{"compound": "m-zirconia", "system": "Rh(Zr) defect, q = -1", "method": "r2SCAN meta-GGA", "remark": "such values missed their lab check, which had only other elements", "initial-state Zr 3d core-level binding-energy shift relative to the perfect crystal (single atom 3.8 Å from the defect center, lower value of the 2 inequivalent sites at that distance) [eV]": -0.36, "initial-state Zr 3d core-level shift (CLS, binding-energy scale) from pristine bulk for one atom in the shell 3.8 Å from the defect center, higher in value of the shell's 2 site classes [eV]": -0.27}